Relaxed structures from a DFT study of interstitial Ti in MgZn3Se4 (P-43m)

They can include metastable forms and reference structures, such as a clean host or a free molecule. Learned potentials proposed many of the starting structures, and made any amorphous part.

A periodic cell (Mg6Se24TiZn18, charge -1, atomic moments summing to 0.9 μB), relaxed in r2SCAN with forces of up to 0.15 eV/Å left:
49
Lattice="-5.7376 -5.7376 5.7376 -5.7376 5.7376 5.7376 -5.7376 0 -11.4751" pbc="T T T"
Se -9.899 -1.512 -7.15
Se -7.277 1.433 -7.234
Mg -11.419 -0.086 -5.763
Mg -5.747 0.002 -5.76
Zn -8.662 2.804 -5.793
Se -10.426 -3.917 -4.53
Se -10.111 1.556 -4.291
Se -4.273 1.428 -4.23
Se -7.305 -1.164 -4.146
Ti -8.512 -3.201 -3
Zn -11.75 -2.777 -2.865
Zn -11.458 3.022 -2.878
Zn -2.909 -0.027 -2.769
Zn -8.634 0.321 -2.835
Zn -5.697 2.789 -2.822
Se -12.779 1.322 -1.665
Se -4.314 -1.536 -1.553
Se -9.969 -1.515 -1.505
Se -9.955 4.369 -1.521
Se -7.183 1.553 -1.349
Se -7.029 -4.003 -1.074
Mg -11.439 -0.073 0.001
Mg -5.704 -0.086 -0.043
Mg -0.108 -0.001 -0.03
Zn -8.607 3.021 -0.015
Zn -8.611 -2.777 0.275
Zn -13.638 2.094 0.379
Se -12.832 -1.705 1.353
Se -9.809 1.35 1.355
Se -4.32 1.486 1.439
Se -1.524 -1.428 1.478
Se -7.213 4.293 1.537
Se -7.176 -1.363 1.61
Zn -11.812 2.201 2.254
Zn -14.046 0.052 2.526
Zn -3.003 -0.021 2.861
Zn -5.762 2.848 2.881
Zn -5.701 -2.775 2.982
Zn -8.538 0.06 3.015
Se -7.264 -4.222 4.248
Se -10.045 -1.425 4.269
Se -7.175 1.515 4.379
Zn -8.649 -2.862 5.73
Zn -8.675 2.962 5.725
Mg -11.453 -0.013 5.844
Se -7.356 -1.366 7.167
Se -10.044 1.554 7.245
Zn -8.729 0.049 8.569
Se -10.034 -1.442 10.019

A periodic cell (Mg6Se24TiZn18, charge +3, atomic moments summing to 0.9 μB), relaxed in r2SCAN:
49
Lattice="-5.7376 -5.7376 5.7376 -5.7376 5.7376 5.7376 -5.7376 0 -11.4751" pbc="T T T"
Se -7.195 1.476 -7.205
Zn -8.775 -2.677 -5.975
Zn -8.654 2.869 -5.786
Mg -5.75 0.039 -5.716
Se -9.881 -4.296 -4.303
Se -7.192 -1.576 -4.276
Se -12.925 -1.454 -4.258
Se -9.995 1.471 -4.266
Se -12.921 4.254 -4.219
Zn -11.511 -2.871 -2.886
Zn -8.591 0.031 -2.89
Zn -2.806 0.043 -2.862
Zn -11.491 2.827 -2.874
Zn -5.493 -2.687 -2.701
Se -9.878 -1.592 -1.603
Se -7.221 1.485 -1.495
Se -4.165 -1.356 -1.352
Se -10.112 4.176 -1.368
Se -12.969 1.434 -1.33
Mg -11.315 -0.225 -0.191
Zn -8.604 -2.881 0.03
Mg -5.759 0.063 0.037
Zn -8.588 2.858 0.015
Se -7.235 -1.46 1.435
Se -10.001 -4.27 1.477
Se -12.939 -1.386 1.459
Se -10.16 1.437 1.461
Ti -12.966 1.47 1.491
Se -4.259 1.506 1.465
Se -7.24 4.265 1.462
Zn -5.776 -2.882 2.825
Zn -2.854 0.048 2.819
Zn -5.755 2.858 2.844
Zn -11.425 -2.862 2.91
Zn -8.622 -0.062 2.903
Zn -14.476 -0.248 3.033
Se -4.376 -1.345 4.163
Se -12.894 1.448 4.165
Se -7.259 1.485 4.215
Se -7.167 -4.245 4.292
Se -9.997 -1.485 4.29
Se -4.296 4.246 4.258
Zn -8.584 -2.873 5.749
Mg -5.8 0.069 5.733
Mg -5.753 5.684 5.715
Mg -11.431 -0.047 5.774
Zn -8.556 2.839 5.778
Se -9.994 1.476 7.221
Zn -8.666 -0.062 8.599

A periodic cell (Mg12Se48TiZn36, charge +4), relaxed in r2SCAN:
97
Lattice="5.7376 11.4751 5.7376 5.7376 5.7376 -11.4751 -5.7376 11.4751 -5.7376" pbc="T T T"
Zn 2.858 17.224 -14.077
Se 1.454 15.7 -12.912
Se 4.286 18.713 -12.913
Se 4.223 24.393 -12.895
Mg 5.738 11.491 -11.467
Mg 5.729 22.912 -11.473
Zn 2.918 14.347 -11.438
Mg 0.011 17.213 -11.449
Mg 5.723 17.193 -11.442
Zn 2.857 20.074 -11.404
Se 4.246 10.011 -10.046
Se 1.497 12.899 -10.032
Se -1.468 15.714 -10.001
Se 4.263 15.739 -9.982
Se 1.469 18.658 -9.986
Se 7.175 18.689 -10.02
Se 4.259 21.482 -9.999
Se 7.179 24.395 -9.973
Zn 0.312 14.597 -8.852
Zn 2.909 11.494 -8.591
Zn 8.554 11.495 -8.605
Zn 5.731 14.336 -8.603
Zn 2.91 17.245 -8.585
Zn 8.523 17.224 -8.614
Zn 0.01 20.072 -8.612
Zn 5.721 20.078 -8.614
Zn 2.852 22.945 -8.627
Zn 5.697 25.796 -8.579
Zn 5.454 8.855 -8.342
Se 1.526 9.949 -7.255
Se 9.942 18.727 -7.259
Se 4.247 7.152 -7.19
Se 7.223 9.98 -7.201
Se 4.288 12.93 -7.202
Se 7.189 15.739 -7.209
Se 1.519 15.753 -7.163
Se 4.279 18.689 -7.192
Se 1.467 21.479 -7.223
Se 7.192 21.483 -7.219
Se 4.255 24.4 -7.212
Se -1.497 12.866 -7.128
Zn 2.844 20.078 -5.793
Mg 5.728 22.942 -5.776
Zn 2.878 25.815 -5.784
Zn 2.908 8.61 -5.712
Ti -2.87 11.483 -5.736
Mg 0.313 11.464 -5.734
Mg 5.754 11.477 -5.722
Zn 2.94 14.335 -5.721
Zn 8.533 14.351 -5.72
Zn -2.851 14.614 -5.732
Mg 0.024 17.234 -5.746
Mg 5.725 17.197 -5.742
Mg 11.158 17.218 -5.738
Zn 8.546 20.082 -5.745
Se 1.504 7.164 -4.301
Se 4.288 9.994 -4.273
Se -1.52 10.083 -4.343
Se -4.233 12.879 -4.345
Se 7.187 12.943 -4.256
Se 4.277 15.749 -4.252
Se 7.198 18.666 -4.279
Se 4.287 21.441 -4.297
Se 1.531 12.978 -4.22
Se 9.954 15.702 -4.223
Se -1.434 15.777 -4.224
Se 1.483 18.697 -4.246
Zn -0.32 19.806 -3.127
Zn 2.872 22.933 -3.119
Zn 2.936 5.752 -2.859
Zn 2.944 11.473 -2.865
Zn 5.719 14.328 -2.858
Zn 2.855 17.162 -2.863
Zn 8.543 17.2 -2.859
Zn 5.765 20.051 -2.901
Zn 0.036 14.346 -2.848
Zn 0.307 8.329 -2.601
Se 1.456 4.291 -1.506
Se -1.484 7.204 -1.486
Se 4.279 7.218 -1.456
Se 1.49 10.046 -1.463
Se 4.273 12.942 -1.45
Se 1.47 15.736 -1.454
Se 7.19 15.731 -1.459
Se 4.289 18.659 -1.499
Se 1.509 21.56 -1.389
Zn 2.864 8.609 -0.006
Mg 5.742 11.454 -0.032
Zn 2.858 14.315 0.001
Mg 5.723 17.172 0.005
Zn 2.857 19.826 -0.006
Se 7.196 12.961 1.441
Se 1.464 7.217 1.458
Se 4.233 10.045 1.459
Se 4.261 15.724 1.461
Zn 5.722 14.345 2.848
Zn 2.876 17.157 2.863

A periodic cell (Mg12Se48TiZn36, charge +2, atomic moments summing to 1.6 μB), relaxed in r2SCAN:
97
Lattice="5.7376 11.4751 5.7376 5.7376 5.7376 -11.4751 -5.7376 11.4751 -5.7376" pbc="T T T"
Zn 2.698 17.001 -14.136
Se 1.356 15.625 -12.822
Mg 5.71 11.533 -11.476
Mg 5.742 17.202 -11.465
Zn 2.841 20.126 -11.458
Zn 2.888 14.298 -11.394
Mg -0.042 17.216 -11.412
Mg 5.725 23 -11.427
Se 4.304 9.994 -10.034
Se 1.449 12.92 -9.966
Se 7.206 12.954 -10.002
Se -1.494 15.72 -9.965
Se 4.267 15.755 -9.996
Se 1.471 18.69 -10.014
Se 7.193 18.675 -10.004
Se 4.271 21.476 -10.008
Zn 5.741 8.639 -8.579
Zn 2.932 11.485 -8.637
Zn 8.575 11.52 -8.557
Zn 0.019 14.367 -8.577
Zn 5.744 14.359 -8.592
Zn 2.878 17.24 -8.607
Zn 8.595 17.202 -8.6
Zn 5.731 20.073 -8.597
Zn 2.848 22.932 -8.606
Zn 8.596 22.944 -8.598
Zn 5.667 25.768 -8.627
Se 1.585 9.887 -7.329
Se 4.305 7.176 -7.226
Se 7.199 10.025 -7.199
Se 4.262 12.953 -7.198
Se 7.203 15.742 -7.203
Se 1.465 15.771 -7.207
Se 4.262 18.688 -7.195
Se 10.005 18.673 -7.201
Se 1.454 21.476 -7.206
Se 7.204 21.482 -7.206
Se 4.241 24.392 -7.198
Se -1.461 12.924 -7.108
Mg 0.184 11.301 -5.923
Zn -2.997 14.523 -5.918
Zn 2.853 14.369 -5.767
Zn 2.928 8.568 -5.742
Mg 5.727 11.492 -5.723
Zn 8.593 14.346 -5.739
Mg 0.001 17.229 -5.746
Mg 5.716 17.189 -5.744
Zn 2.85 20.084 -5.742
Zn 8.597 20.075 -5.745
Mg 5.731 22.942 -5.738
Se 1.453 7.245 -4.288
Se 4.264 10.006 -4.273
Se -1.472 10.125 -4.267
Ti -1.482 12.948 -4.252
Se 1.379 12.918 -4.283
Se 7.207 12.944 -4.269
Se -1.489 15.727 -4.253
Se 4.24 15.723 -4.266
Se 10.01 15.744 -4.277
Se 7.21 18.647 -4.299
Se 1.456 18.683 -4.268
Se 4.26 21.482 -4.265
Se -4.193 12.934 -4.245
Zn 2.878 5.8 -2.902
Zn 5.739 8.609 -2.865
Zn 5.741 14.337 -2.874
Zn 8.601 17.199 -2.877
Zn 2.909 17.267 -2.889
Zn 5.726 20.033 -2.936
Zn -0.014 20.086 -2.884
Zn 2.85 22.92 -2.874
Zn 0.024 8.636 -2.848
Zn 2.872 11.436 -2.848
Zn 0.177 14.509 -2.737
Se 1.375 4.353 -1.563
Se -1.483 7.249 -1.488
Se 4.264 7.214 -1.463
Se -1.494 12.939 -1.518
Se 4.253 12.937 -1.486
Se 7.203 15.743 -1.47
Se -1.464 18.691 -1.465
Se 4.282 18.713 -1.453
Se 1.454 21.487 -1.475
Se 1.471 10.01 -1.449
Se 1.555 15.835 -1.375
Zn 2.885 8.616 0.02
Mg 5.735 11.477 -0.006
Zn 2.904 14.309 0.045
Zn 8.591 14.339 -0.006
Mg 5.74 17.211 -0.005
Zn 2.846 20.102 -0.029
Se 4.269 10.019 1.471
Se 7.214 12.934 1.479
Se 4.266 15.756 1.468
Se 1.493 18.721 1.482
Zn 5.689 14.301 2.827
Mg 5.734 11.467 5.73

A periodic cell (Mg12Se48TiZn36, charge +1, atomic moments summing to 2.3 μB), relaxed in r2SCAN:
97
Lattice="5.7376 11.4751 5.7376 5.7376 5.7376 -11.4751 -5.7376 11.4751 -5.7376" pbc="T T T"
Zn 2.747 17.07 -14.223
Se 1.409 15.647 -12.889
Se 4.27 18.676 -12.941
Zn 2.895 14.296 -11.452
Zn 2.854 20.085 -11.471
Mg 5.733 22.967 -11.455
Mg -0.006 17.194 -11.443
Se 4.302 9.982 -10.054
Se 1.471 12.918 -10.007
Se -1.465 15.706 -9.994
Se 4.278 15.731 -10.018
Se 1.479 18.669 -10.013
Se 4.278 21.466 -10.016
Zn 2.924 11.464 -8.664
Zn 5.73 8.61 -8.597
Zn 8.589 11.471 -8.594
Zn 0.026 14.331 -8.592
Zn 5.743 14.328 -8.616
Zn 2.886 17.204 -8.621
Zn 0.012 20.07 -8.613
Zn 5.742 20.064 -8.616
Zn 2.871 22.928 -8.617
Zn 5.702 25.77 -8.64
Se 1.591 9.873 -7.34
Se 4.303 7.156 -7.223
Se 7.206 9.992 -7.214
Se -1.43 12.899 -7.153
Se 4.274 12.928 -7.22
Se 1.484 15.738 -7.217
Se 7.217 15.72 -7.229
Se 4.282 18.665 -7.218
Se 1.476 21.466 -7.217
Se 7.219 21.467 -7.225
Se 4.27 24.387 -7.213
Mg 0.183 11.292 -5.918
Zn -2.991 14.461 -5.876
Zn 2.87 14.333 -5.761
Zn 8.607 14.328 -5.754
Mg 0.02 17.203 -5.754
Mg 5.738 17.17 -5.766
Zn 2.878 20.067 -5.759
Zn 8.61 20.059 -5.761
Mg 5.75 22.927 -5.752
Zn 2.879 25.8 -5.752
Zn 2.923 8.549 -5.746
Mg 5.743 11.468 -5.74
Se 1.47 7.21 -4.288
Se 4.273 9.989 -4.279
Se -1.431 10.057 -4.308
Se -4.268 12.938 -4.268
Ti -1.463 12.94 -4.272
Se 1.418 12.902 -4.311
Se 7.218 12.931 -4.279
Se -1.469 15.743 -4.27
Se 4.265 15.718 -4.278
Se 10.011 15.729 -4.287
Se 7.221 18.63 -4.315
Se 1.478 18.673 -4.281
Se 4.276 21.467 -4.283
Zn 2.894 5.758 -2.912
Zn 0.024 8.617 -2.871
Zn 2.868 11.448 -2.879
Zn 5.748 14.325 -2.882
Zn 2.916 17.242 -2.895
Zn 8.611 17.188 -2.881
Zn 5.737 20.02 -2.943
Zn 0.002 20.064 -2.884
Zn 2.874 22.918 -2.868
Zn 0.144 14.462 -2.749
Se 1.406 4.315 -1.566
Se -1.462 7.213 -1.501
Se 4.28 7.192 -1.478
Se 1.483 9.995 -1.47
Se 4.271 12.921 -1.49
Se 7.215 15.722 -1.479
Se -1.461 18.666 -1.481
Se 4.294 18.685 -1.47
Se 1.468 21.469 -1.481
Se 1.558 15.802 -1.406
Mg -0.004 5.76 -0.015
Zn 2.883 8.587 -0.007
Mg 0.016 11.452 -0.005
Mg 5.75 11.46 -0.013
Zn 2.901 14.293 0.021
Mg 5.756 17.196 -0.016
Zn 2.87 20.087 -0.026
Mg 0.004 22.929 -0.014
Se 4.278 15.735 1.45
Se 1.478 7.194 1.458
Se 4.282 9.989 1.451
Se 1.473 12.921 1.464
Se 7.229 12.921 1.464
Se 1.497 18.688 1.461
Zn 5.707 14.292 2.82
Zn 2.881 11.447 2.852
Zn 2.879 17.195 2.856
Se 4.274 12.918 4.255

A periodic cell (Mg12Se48TiZn36, charge +3, atomic moments summing to 0.9 μB), relaxed in r2SCAN with forces of up to 0.12 eV/Å left:
97
Lattice="5.7376 11.4751 5.7376 5.7376 5.7376 -11.4751 -5.7376 11.4751 -5.7376" pbc="T T T"
Zn 2.873 17.231 -14.105
Se 4.25 12.962 -12.955
Se 1.447 15.718 -12.918
Se 4.299 18.727 -12.906
Se 4.247 24.417 -12.911
Mg 5.741 11.521 -11.46
Mg 5.734 22.937 -11.473
Zn 2.896 14.362 -11.437
Mg 0.009 17.221 -11.439
Mg 5.739 17.213 -11.443
Zn 2.867 20.091 -11.419
Se 4.256 10.029 -10.039
Se 1.486 12.923 -10.012
Se -1.483 15.739 -9.995
Se 4.272 15.755 -9.983
Se 1.473 18.686 -9.986
Se 4.265 21.5 -9.999
Se 7.189 24.405 -9.983
Zn 0.193 14.52 -8.744
Zn 0.035 8.613 -8.613
Zn 2.909 11.501 -8.585
Zn 8.571 11.505 -8.601
Zn 5.753 14.37 -8.588
Zn 2.897 17.247 -8.591
Zn 8.56 17.237 -8.61
Zn 0.027 20.096 -8.589
Zn 5.729 20.092 -8.619
Zn 2.861 22.963 -8.618
Zn 5.704 25.818 -8.612
Zn 5.559 8.762 -8.455
Se 4.265 7.175 -7.192
Se 1.52 9.988 -7.227
Se 7.222 9.995 -7.207
Se -1.469 12.951 -7.192
Se 4.295 12.958 -7.2
Se 1.508 15.77 -7.166
Se 7.208 15.768 -7.197
Se 4.283 18.702 -7.202
Se 9.966 18.725 -7.238
Se 1.479 21.505 -7.204
Se 7.199 21.499 -7.219
Se 4.265 24.426 -7.213
Zn 2.869 20.097 -5.779
Zn 8.569 20.103 -5.756
Mg 5.736 22.96 -5.762
Zn 2.914 8.625 -5.72
Ti -2.861 11.515 -5.733
Mg 0.219 11.49 -5.731
Mg 5.751 11.48 -5.733
Zn 2.923 14.353 -5.722
Zn 8.558 14.354 -5.73
Zn -2.857 14.604 -5.733
Mg 5.734 17.225 -5.74
Mg 11.265 17.232 -5.738
Mg 0.022 17.254 -5.74
Se 1.488 7.201 -4.301
Se 4.296 10.009 -4.261
Se -1.484 10.054 -4.284
Se -4.254 12.954 -4.28
Se 7.196 12.952 -4.264
Se 4.28 15.766 -4.261
Se 1.501 18.708 -4.253
Se 7.205 18.696 -4.277
Se 4.29 21.47 -4.288
Se 1.518 12.985 -4.231
Se 9.962 15.735 -4.247
Se -1.431 15.795 -4.231
Zn -0.208 19.901 -3.055
Zn 2.857 22.959 -3.094
Zn 2.903 5.776 -2.864
Zn 2.928 11.489 -2.869
Zn 5.731 14.344 -2.876
Zn 0.034 14.363 -2.856
Zn 2.865 17.188 -2.863
Zn 8.564 17.22 -2.863
Zn 0.215 8.428 -2.679
Se 1.442 4.316 -1.5
Se 4.275 7.233 -1.459
Se 1.494 10.05 -1.458
Se 4.273 12.963 -1.462
Se 1.474 15.757 -1.459
Se 7.193 15.751 -1.471
Se 4.293 18.676 -1.489
Se 1.494 21.525 -1.435
Zn 2.88 8.634 0.009
Mg 5.74 11.488 -0.025
Zn 2.864 14.342 -0.007
Zn 8.606 14.363 -0.043
Mg 5.729 17.199 0
Zn 2.882 19.887 0.016
Se 7.186 12.99 1.439
Se 1.476 7.239 1.472
Se 4.262 10.059 1.468
Se 1.462 12.968 1.462
Se 4.263 15.747 1.46
Zn 5.711 14.361 2.856
Zn 2.875 17.186 2.863

A periodic cell (Mg6Se24TiZn18, charge +4), relaxed in r2SCAN with forces of up to 0.31 eV/Å left:
49
Lattice="-5.7376 -5.7376 5.7376 -5.7376 5.7376 5.7376 -5.7376 0 -11.4751" pbc="T T T"
Se -7.213 -1.457 -9.982
Se -7.28 1.422 -7.173
Zn -8.615 -2.873 -6.052
Mg -5.643 0.094 -5.841
Zn -8.665 2.897 -5.773
Se -10.048 1.498 -4.318
Se -9.974 -4.249 -4.24
Se -7.241 -1.507 -4.234
Se -4.304 1.417 -4.209
Zn -11.8 -2.883 -2.883
Ti -8.605 -2.875 -2.872
Zn -8.614 0.31 -2.864
Zn -11.499 2.874 -2.917
Zn -2.825 -0.006 -2.827
Zn -5.716 2.869 -2.823
Se -7.241 -4.248 -1.499
Se -9.973 -1.515 -1.501
Se -12.912 1.42 -1.53
Se -4.228 -1.441 -1.422
Se -7.168 1.496 -1.421
Se -10.04 4.197 -1.435
Mg -5.705 0.01 0.029
Zn -8.555 2.89 0.035
Mg -11.571 0.095 0.103
Zn -8.603 -2.874 0.311
Se -12.91 -1.543 1.434
Se -9.939 1.426 1.442
Se -7.173 -1.431 1.502
Se -4.273 1.498 1.467
Se -7.219 4.285 1.49
Zn -2.916 0 2.806
Zn -5.74 -2.884 2.866
Zn -14.338 -0.299 2.87
Zn -8.56 0.001 2.932
Zn -11.166 2.86 2.886
Zn -5.739 2.859 2.867
Se -10.003 -1.458 4.243
Se -4.307 -1.432 4.233
Se -7.211 -4.227 4.263
Se -7.201 1.499 4.27
Mg -5.886 5.614 5.594
Zn -8.642 -2.887 5.718
Mg -5.771 0.01 5.709
Zn -8.573 2.853 5.751
Mg -11.328 -0.127 5.883
Se -7.251 -1.443 7.157
Se -10.003 1.512 7.209
Zn -8.651 -0.004 8.561
Se -9.999 -1.449 9.982

A periodic cell (Mg6Se24TiZn18, charge +3, atomic moments summing to 0.9 μB), relaxed in r2SCAN with forces of up to 0.10 eV/Å left:
49
Lattice="-5.7376 -5.7376 5.7376 -5.7376 5.7376 5.7376 -5.7376 0 -11.4751" pbc="T T T"
Se -7.207 1.474 -7.238
Mg -5.665 0.073 -5.763
Zn -8.556 2.889 -5.739
Mg -11.614 5.524 -5.576
Zn -8.438 -2.666 -5.51
Se -9.965 -4.304 -4.422
Se -9.999 1.476 -4.322
Se -7.081 -1.341 -4.184
Zn -11.446 -2.909 -2.89
Zn -2.844 -0.058 -2.943
Zn -11.398 2.88 -2.912
Zn -8.606 0.066 -2.849
Se -10.014 -1.475 -1.555
Se -7.198 -4.263 -1.514
Se -4.225 -1.464 -1.475
Se -13.055 1.432 -1.471
Ti -15.662 1.474 -1.511
Se -7.197 1.507 -1.493
Se -10.014 4.283 -1.507
Zn -8.632 -2.884 -0.082
Mg -5.702 0.052 -0.071
Mg -11.445 -0.063 -0.003
Zn -8.612 2.866 -0.045
Se -7.289 -1.361 1.329
Se -12.91 -1.493 1.448
Se -10.026 1.487 1.404
Se -7.202 4.252 1.413
Se -9.937 -4.243 1.48
Se -4.238 1.476 1.453
Zn -5.957 -2.711 2.663
Zn -8.657 0.045 2.829
Zn -2.853 0.035 2.841
Zn -5.781 2.859 2.781
Zn -11.446 -2.883 2.857
Zn -14.266 -0.061 2.852
Zn -11.415 2.841 2.875
Se -7.035 -4.311 4.236
Se -4.263 -1.576 4.235
Se -9.956 -1.48 4.238
Se -7.194 1.466 4.226
Zn -8.604 -2.903 5.671
Mg -11.498 -0.052 5.668
Mg -5.712 0.03 5.678
Zn -8.601 2.845 5.669
Se -7.089 -1.573 7.067
Se -10.035 1.443 7.258
Se -7.316 4.138 7.299
Zn -8.482 -0.253 8.371
Se -10.006 -1.377 9.971

A periodic cell (Mg12Se48TiZn36, charge +3, atomic moments summing to 0.9 μB), relaxed in r2SCAN:
97
Lattice="5.7376 11.4751 5.7376 5.7376 5.7376 -11.4751 -5.7376 11.4751 -5.7376" pbc="T T T"
Zn 0.021 14.364 -14.371
Se 1.494 15.731 -12.955
Se 4.235 24.405 -12.943
Zn 2.866 20.067 -11.762
Mg -0.117 17.09 -11.595
Zn 2.917 8.578 -11.455
Mg 0.021 11.476 -11.462
Zn 2.861 14.297 -11.498
Se 4.272 10.003 -10.01
Se 1.474 12.937 -10.002
Se 7.196 12.926 -10.012
Se -1.474 15.728 -9.983
Se 4.308 15.686 -10.045
Se 1.461 18.655 -10.031
Se 4.279 21.477 -10.028
Se 7.215 24.406 -9.986
Zn 5.715 8.57 -8.652
Zn 0.021 8.583 -8.552
Zn -2.887 11.472 -8.557
Zn 2.865 11.451 -8.617
Zn -0.025 14.287 -8.608
Zn 5.747 14.291 -8.593
Zn 2.874 16.934 -8.61
Ti 2.866 20.064 -8.606
Zn 6.005 20.07 -8.605
Zn 2.876 23.207 -8.603
Se 7.162 10.025 -7.258
Se 4.252 7.213 -7.218
Se 1.47 10.008 -7.202
Se -1.476 12.927 -7.192
Se 4.256 12.928 -7.215
Se 1.431 15.69 -7.176
Se 7.214 15.729 -7.237
Se 4.282 18.654 -7.184
Se 1.466 21.476 -7.179
Se 7.257 21.5 -7.171
Se 4.312 24.457 -7.17
Zn 2.821 8.579 -5.753
Mg 5.719 11.477 -5.755
Zn 2.844 2.888 -5.721
Mg -0.012 11.452 -5.736
Zn -2.882 14.328 -5.746
Zn 2.87 14.29 -5.726
Zn 8.623 14.368 -5.746
Mg -0.023 17.182 -5.726
Mg 5.852 17.091 -5.62
Zn 2.883 20.061 -5.443
Se 1.459 7.193 -4.273
Se -1.469 9.975 -4.281
Se 4.226 10.023 -4.308
Se -4.271 12.931 -4.278
Se 1.461 12.922 -4.276
Se 7.168 12.977 -4.301
Se -1.481 15.721 -4.271
Se 4.239 15.721 -4.263
Se 10.007 15.742 -4.269
Se 7.214 18.694 -4.259
Se 1.429 18.627 -4.218
Se 4.312 21.506 -4.213
Zn -2.825 5.737 -2.879
Zn 2.816 5.707 -2.887
Zn -0.008 8.586 -2.88
Zn 5.477 8.591 -2.869
Zn -2.88 11.438 -2.932
Zn 2.83 11.469 -2.866
Zn 0.009 14.336 -2.91
Zn 8.605 17.199 -2.876
Zn 5.724 14.367 -2.844
Zn 2.889 17.186 -2.827
Zn -0.017 20.08 -2.824
Se 1.461 4.244 -1.474
Se -1.458 7.193 -1.47
Se 1.467 9.982 -1.483
Se -1.437 12.886 -1.521
Se 4.267 12.926 -1.498
Se 1.475 15.693 -1.472
Se 7.209 15.742 -1.47
Se 4.269 18.663 -1.462
Se 1.466 21.458 -1.458
Se 4.221 7.154 -1.441
Mg 0.105 17.296 -0.1
Mg 0.001 5.715 -0.012
Zn 2.826 8.597 0.008
Mg 0.019 11.443 -0.021
Zn 2.909 14.338 -0.007
Mg 5.738 17.198 0.003
Zn 2.873 20.063 -0.005
Mg 0.004 22.937 0
Mg 5.642 11.561 0.106
Se 1.515 12.889 1.436
Se 4.267 9.956 1.469
Se 7.23 12.935 1.478
Se 4.277 15.726 1.466
Zn 2.874 5.737 2.825
Zn 2.92 11.448 2.884
Zn 5.737 14.331 2.868
Se 4.281 12.928 4.268

A periodic cell (Mg6Se24TiZn18, charge +4), relaxed in HSE06:
49
Lattice="-5.7376 -5.7376 5.7376 -5.7376 5.7376 5.7376 -5.7376 0 -11.4751" pbc="T T T"
Se -7.217 1.397 -7.245
Zn -8.621 -2.649 -5.751
Zn -8.622 2.635 -5.756
Mg -5.747 -0.006 -5.728
Se -9.983 -4.369 -4.361
Se -7.171 -1.484 -4.272
Se -10.02 1.396 -4.261
Zn -11.246 3.099 -3.115
Zn -8.535 -0.019 -2.888
Zn -2.915 -0.03 -2.884
Zn -11.722 -2.641 -2.655
Zn -5.465 2.61 -2.64
Se -7.164 -4.246 -1.468
Se -9.924 -1.544 -1.539
Se -4.294 -1.459 -1.485
Se -7.219 1.471 -1.483
Se -15.722 -1.401 -1.392
Se -12.991 1.369 -1.404
Se -10.011 4.253 -1.435
Zn -8.548 -2.889 0.033
Ti -14.356 -0.01 -0.015
Mg -11.158 -0.022 -0.016
Mg -5.75 -0.021 -0.018
Mg -0.344 -0.019 -0.01
Zn -8.566 2.86 0.015
Se -9.993 -4.291 1.407
Se -12.995 -1.403 1.364
Se -4.277 1.467 1.448
Se -7.224 4.307 1.445
Se -7.201 -1.459 1.453
Se -1.573 -1.548 1.512
Se -9.95 1.494 1.492
Zn -6.028 2.608 2.606
Zn -5.794 -2.878 2.842
Zn -8.58 -0.029 2.853
Zn -2.962 -0.02 2.857
Zn -11.436 2.859 2.862
Zn -14.325 0.013 3.093
Se -7.283 -4.243 4.213
Se -4.328 -1.482 4.243
Se -10.01 -1.428 4.262
Se -7.238 1.448 4.298
Zn -8.667 -2.878 5.689
Mg -11.486 -0.013 5.724
Mg -5.756 -0.008 5.699
Zn -8.684 2.848 5.672
Se -7.227 -1.487 7.144
Se -10.066 1.492 7.175
Zn -8.646 0.013 8.354

A periodic cell (Mg6Se24TiZn18, charge +3, net moment 1 μB), relaxed in HSE06:
49
Lattice="-5.7376 -5.7376 5.7376 -5.7376 5.7376 5.7376 -5.7376 0 -11.4751" pbc="T T T"
Se -7.21 1.403 -7.241
Zn -8.618 -2.675 -5.753
Zn -8.62 2.662 -5.755
Mg -5.742 -0.007 -5.73
Se -10.014 -4.311 -4.308
Se -7.179 -1.474 -4.269
Se -10.027 1.403 -4.265
Zn -11.331 3.013 -3.034
Zn -8.561 -0.018 -2.88
Zn -2.908 -0.025 -2.882
Zn -11.638 -2.728 -2.736
Zn -5.553 2.689 -2.717
Se -7.178 -4.255 -1.466
Se -9.951 -1.524 -1.519
Se -4.293 -1.461 -1.482
Se -12.958 1.427 -1.458
Se -7.22 1.468 -1.482
Se -15.748 -1.454 -1.448
Se -10.019 4.244 -1.438
Zn -8.567 -2.883 0.021
Ti -14.355 -0.007 -0.017
Mg -11.245 -0.014 -0.013
Mg -5.75 -0.014 -0.015
Mg -0.254 -0.014 -0.014
Zn -8.577 2.855 0.013
Se -10 -4.285 1.42
Se -12.967 -1.454 1.418
Se -4.277 1.465 1.449
Se -7.221 4.296 1.449
Se -7.204 -1.463 1.452
Se -1.547 -1.526 1.49
Se -9.967 1.484 1.486
Zn -5.94 2.689 2.685
Zn -5.785 -2.881 2.842
Zn -2.938 -0.02 2.849
Zn -8.588 -0.024 2.851
Zn -11.448 2.857 2.863
Zn -14.336 0 3.058
Se -7.266 -4.254 4.221
Se -4.32 -1.473 4.239
Se -10.013 -1.44 4.259
Se -7.233 1.453 4.286
Zn -8.656 -2.884 5.692
Mg -11.486 -0.014 5.723
Mg -5.759 -0.009 5.701
Zn -8.666 2.855 5.684
Se -7.218 -1.495 7.147
Se -10.055 1.483 7.173
Zn -8.635 0.002 8.386
